GeClF3 (Cmc21), at 3 GPa by HSE06+D3 -> volume 16.2 Å³/atom
BaAl2ZrO6 (No. 155) by r²SCAN -> volume 10.8 Å³/atom
In3Ga2As3Sb2 (No. 44), +3% [010] uniaxial strain by PBEsol -> volume 28.7 Å³/atom
Cu3Ni3C2 (R32) by PET-OMat-S (machine-learned potential) -> volume 10.4 Å³/atom
Li2HPS4 (No. 1) by HSE06 -> volume 19.1 Å³/atom
NaLi2CrO4 (I-42m) by MACE-MPA-0 (machine-learned potential) -> volume 11.8 Å³/atom
Ag2CuAl4 (No. 160) by MACE-MPA-0 (machine-learned potential) -> volume 15.9 Å³/atom
CsCuSe (No. 63) by PET-MAD-S 1.6+D3(BJ) (machine-learned potential) -> volume 35.6 Å³/atom